According to DFT (PBEsol), hafnium titanium iridium silicide (HfTiIr2Si4) (space group Pm) (biaxially strained by -2% in the (001) plane) has a longest distance from Si to its first shell of neighbours of 2.780 Å and a strain normal to the (001) plane of 2.462 %.
According to DFT (PBE), cobalt nickel silicide (Co3Ni2Si10) (space group Immm) (biaxially strained by -2% in the (100) plane) has a longest distance from Si to its first shell of neighbours of 2.693 Å and a strain normal to the (100) plane of 1.536 %.
According to DFT (PBEsol), titanium silicide (TiSi) (space group Cmmm) has a longest distance from Si to its first shell of neighbours of 2.800 Å.
At the DFT (PBEsol) level, ordered Hf0.125Ti0.875Si (space group Pmmm) (under uniaxial strain of -0.8% in the [010] direction) shows a longest distance from Si to its first shell of neighbours of 2.918 Å and a mean transverse strain of 0.325 %.
According to DFT (PBEsol), HfTiSi4 (space group Amm2) has a longest distance from Si to its first shell of neighbours of 2.770 Å.
According to DFT (PBEsol), SnSiO4 (space group P21) (-1% biaxial strain in the (010) plane) has a longest distance from Si to its first shell of neighbours of 1.643 Å and a strain normal to the (010) plane of 0.237 %.
According to DFT (r2SCAN), HfGe2Si3N8 (space group C2) (biaxially strained by -2% in the (001) plane) has a longest distance from Si to its first shell of neighbours of 1.801 Å and a strain normal to the (001) plane of 0.977 %.
At the DFT (PBE) level, Si2CGe (space group R3m) (under uniaxial strain of +1% in the [0001] direction) (remark: doubtful) shows a longest distance from Si to its first shell of neighbours of 2.049 Å.
At the DFT (PBEsol) level, SnGeSi4O12 (space group C2) (P = 2 GPa) shows a longest distance from Si to its first shell of neighbours of 1.636 Å and a change in volume of -5.536 %.
At the DFT (r2SCAN) level, TiSiO4 (space group C2) (under uniaxial strain of +3% in the [001] direction) shows a longest distance from Si to its first shell of neighbours of 1.619 Å and a mean transverse strain of 1.720 %.
According to DFT (PBEsol), PtNi2GeSi2 (space group Pmm2) (at 4 GPa) has a longest distance from Si to its first shell of neighbours of 2.772 Å and a change in volume of -2.191 %.
At the DFT (PBEsol) level, ordered W0.75Mo0.25Si2 (space group C2/m) (biaxially strained by +1.5% in the (010) plane) shows a longest distance from Si to its first shell of neighbours of 2.667 Å and a strain normal to the (010) plane of -0.500 %.
According to DFT (PBEsol), Sn2SiGeO8 (space group Cmmm) has a longest distance from Si to its first shell of neighbours of 1.846 Å.
At the DFT (r2SCAN) level, MoIrSiGe (space group Pmm2) (P = 9 GPa) shows a longest distance from Si to its first shell of neighbours of 3.044 Å and a change in volume of -3.462 %.
According to DFT (PBEsol), ordered TiGe0.25Si1.75 (space group C2) (under uniaxial strain of -1.5% in the [001] direction) has a longest distance from Si to its first shell of neighbours of 3.198 Å and a mean transverse strain of 0.244 %.
At the DFT (PBEsol) level, SiO2 (space group P1) (biaxially strained by -1% in the (001) plane) shows a longest distance from Si to its first shell of neighbours of 1.651 Å and a strain normal to the (001) plane of 0.924 %.